Simulation summary

1. ScAuGe in P63mc: DFT-r2SCAN calculated band gap Eg 0.0 eV
2. AlSO2Cl3 in P-1, triclinic: DFT-HSE06 calculated band gap Eg 5.4 eV
3. Na2CeNpCl8 in P-1: DFT-HSE06 calculated band gap Eg 3.5 eV
4. AgPuTiS4 (silver plutonium titanium sulfide) in Imma, orthorhombic: DFT-HSE06 calculated band gap Eg 0.1 eV